DFT results

1. monoclinic MgPd$_{3}$P [P2$_{1}$/m], (0 1 0) surface plane, 5.9 Å thick: HSE12s DOS within ~0.2 eV of E$_{F}$ 0.336 states/eV per atom
2. tetragonal Hf$_{2}$FeIn [P4/mmm], (1 1 0) surface plane, 10.7 Å thick: PBEsol DOS within ~0.2 eV of E$_{F}$ 0.771 states/eV per atom
3. tetragonal RuCu$_{2}$Al$_{3}$ [P4/mmm]: BEEF-vdW DOS within ~0.2 eV of E$_{F}$ 0.192 states/eV per atom
4. Co4Ni [Immm], (001) surface, 6.1 Å film: PBEsol DOS within ~0.2 eV of E$_{F}$ 1.119 states/eV per atom, spin polarisation in the vicinity of the Fermi level -71.84 %, maximum atom-resolved spin moment 1.854 Bohr magnetons